Simulation summary

r2SCAN run on HfTi2VN4 (No. 156) finished: ΔEf = -1.60 eV/atom